First-principles data

Formula; Space group; Case; Method; Remark; Surface energy per unit area [J m⁻²]
GaAlN2; Cm, monoclinic; (010) face, 6.3 Å slab; PBE+D3; doubtful: it includes the strain energy of another functional's geometry; 2.3